DLPNO-CCSD(T)/CBS//B3LYP-D4 plus ωB97M-V/SMD solvation run on Ge-F bond breaking in Ge(OH)3-F (etchant: HCl, solvent: water), associative route in 1 M pre-associated etchant with 3 extra explicit solvent waters (remark: this method missed its lab check; the change with temperature is unreliable) finished: log10 of the per-bond transition state theory rate in s⁻¹ at 80 °C with 1 M preformed etchant complex = 6.1
PBE0-D3(BJ)/SMD//B3LYP-D4 run on aqueous cleavage of the Si-O bond of SiF2-O in the ring SiF2O(SiH2O)4 (a cluster model of SiO2) by OH⁻, associative attack at 1 molar etchant, with 3 more water molecules included explicitly (remark: this method missed its lab check; the change with temperature is unreliable) finished: base-10 logarithm of the per-bond Eyring rate in s⁻¹ at 80 °C and an etchant concentration of 1 mol L⁻¹ = 4.5